Within r2SCAN, orthorhombic Co2NiFeGe8 (Immm) (remark: doubtful: the cell and its end members may not have kept one structure) is found to have a ΔH_mix relative to FeCoGe4 (Cmmm) and NiCoGe4 (Cmmm) of 17.83 meV per atom.